Q: What does DFT-HSE06 give for B19 TiAu (Pmma) (+0.5% biaxial strain in the (001) plane) (remark: without LO-TO splitting)?
A: The highest optical phonon frequency at Γ is 223 cm^-1.